Calculated properties

crystal	symmetry	system	functional	result
UCuAs2	P4/nmm	-	r²SCAN	volume per atom 19 Å^3/atom
rhombohedral Hf4N3	R-3m	partner: Zn(0001)	r2SCAN+rVV10	work of adhesion to Zn(0001) (r2SCAN+rVV10) 1.96 J/m^2; r2SCAN+rVV10 wetting ratio with Zn(0001) 1.649; interface energy with Zn(0001) (r2SCAN+rVV10) 0.70 J/m^2